| Compound | Space group | System | Functional | Result |
|---|---|---|---|---|
| VFe2Sn2Pb | Cmmm | - | r²SCAN | mean distance from Pb to its 6 nearest neighbours 2.760 Å |
| orthorhombic MoSeTe | Imm2, #44 | point defect As_Se (site 2 of 2), 1 in 8 | r²SCAN | calculated widest gap near the Fermi level 0.553 eV; calculated gap between filled and empty levels 0.000 eV |